Computed values

- CuV4S8 (F-43m): r2SCAN imaginary dielectric function ε2 (interband only) at 3 eV 8.5, imaginary dielectric function ε2 (interband only) at 5 eV 8.2
- Mg₃Pd₂In₂ (R-3m, no. 166): r2SCAN imaginary dielectric function ε2 (interband only) at 3 eV 12, imaginary dielectric function ε2 (interband only) at 5 eV 3.5